Computed values

Ac<sub>2</sub>O<sub>3</sub> [P-3m1] (biaxial ε<sub>∥</sub> = -3%, (0001) plane) was studied in DFT (r2SCAN), where its hole mass (harmonic mean over directions) equals 1.129 m_e, its energy relative to the unstrained cell equals 24.01 meV/atom and its mean in-plane stress, positive in tension equals -7.117 GPa.
RbCuCoTe<sub>2</sub> [I-4m2] was studied in MS-PBEl (remark: doubtful: it includes the strain energy of another functional's geometry), where its formation energy equals -0.38 eV per atom.
Within DFT-LDA, SnGe<sub>3</sub>C<sub>6</sub> [R3m] is found to have a volume of 11.3 Å³ per atom.
Within DFT (r2SCAN), Ru5CoNi2 [I4/mmm] (at 8 GPa) is found to have a calculated band gap of 0.00 eV.
Within ADP (force field), TaCu<sub>5</sub> [P-62m] (remark: doubtful: it relaxed to a cell whose proportions differ from the given one's by over 8%) is found to have a volume of 13.9 Å³ per atom.
UNi<sub>2</sub>B<sub>2</sub>C [I4/mmm] was studied in DFT (PBEsol), where its density of states within about 0.4 eV of the Fermi level equals 1.001 states/eV per atom and its largest spin moment on one atom equals 0.839 μB.
Within DFT (PBEsol), Mn<sub>4</sub>Se<sub>2</sub>STe [I-42m] (remark: not the ground state) is found to have a formation energy of -0.13 eV per atom.
Ti<sub>4</sub>Al<sub>3</sub> [P6/mmm] (uniaxial strain ε = +2% along [11-20]) was studied in EAM (force field) (remark: doubtful: it relaxed to a cell whose proportions differ from the given one's by over 8%), where its volume equals 16.9 Å³ per atom.
Within HSE06+D3, C7H9NO2S [P1] (at 3 GPa) is found to have a mean electron effective mass of 1.66 electron masses.
Within DFT (PBEsol), HfTaW2C4 [C2/m] is found to have a volume of 10.9 Å³ per atom.
Within DFT (PBEsol), SnInO<sub>4</sub> [I-4m2] is found to have a formation energy of -1.29 eV per atom.
Zn<sub>3</sub>P<sub>2</sub>O<sub>8</sub> [P-1] (uniaxial strain ε = -0.75% along [010]) was studied in r2SCAN+D4, where its mean electron effective mass equals 0.43 electron masses.